Calculated properties

r2SCAN predicts that Ta5Fe5Ru5Ga3Al2 in P4/nmm, #129 has a density of 11.64 g/cm³, an energy above the convex hull of competing phases of 41 meV atom⁻¹, a cohesive energy of 5.98 eV/atom and a DOS(EF) of 0.28 per eV per atom. r2SCAN+U gives Ca4V2O9 in P-1 a density of 3.01 g/cm³ and an energy above the convex hull of competing phases of 34 meV atom⁻¹. r2SCAN predicts that ScCu2Ga in P4/mmm has a density of 6.65 g/cm³, an energy above the convex hull of competing phases of 232 meV atom⁻¹, a cohesive energy of 3.85 eV/atom and a DOS(EF) of 0.35 per eV per atom. r2SCAN predicts that the Mg-Pd-Sn compound MgPd2Sn in I4/mmm, #139 has a density of 8.83 g/cm³, an energy above the convex hull of competing phases of 11 meV atom⁻¹, a cohesive energy of 3.95 eV/atom and a DOS(EF) of 0.30 per eV per atom. r2SCAN predicts that zirconium titanium nitride (Zr5Ti4N10) in P-1, #2 has a density of 6.08 g/cm³, an energy above the convex hull of competing phases of 73 meV atom⁻¹, a cohesive energy of 6.82 eV/atom and a DOS(EF) of 0.26 per eV per atom. r2SCAN+rVV10 predicts that MgHg3Te4 in P-43m has a density of 6.86 g/cm³, an energy above the convex hull of competing phases of 13 meV atom⁻¹ and a cohesive energy of 2.12 eV/atom. r2SCAN+rVV10 gives CeBiOS2 in R-3m, #166 a density of 6.33 g/cm³, an energy above the convex hull of competing phases of 58 meV atom⁻¹ and a cohesive energy of 5.08 eV/atom. r2SCAN predicts that barium molybdenum oxide (BaMo6O12) in R-3, #148 has a density of 6.31 g/cm³, an energy above the convex hull of competing phases of 41 meV atom⁻¹ and a cohesive energy of 5.83 eV/atom. r2SCAN0 gives Cs15NaCa16I16Br32 in Cm, #8 (NM calculation) a density of 3.82 g/cm³. r2SCAN gives the Ni-Pd-Pt compound NiPd2Pt2 in I4/mmm, #139 a density of 15.38 g/cm³, an energy above the convex hull of competing phases of 0 meV atom⁻¹, a cohesive energy of 4.94 eV/atom and a DOS(EF) of 0.83 per eV per atom. r2SCAN+U predicts that molybdenum oxide (Mo2O5) in Pmmn, #59 has a density of 4.69 g/cm³. r2SCAN predicts that SrZnSi in P63/mmc has a density of 4.21 g/cm³, an energy above the convex hull of competing phases of -58 meV atom⁻¹, a cohesive energy of 3.16 eV/atom and a DOS(EF) of 0.17 per eV per atom. In experiments on it, the density is 4.13 g/cm³ (Ni2In type, direct density measurement).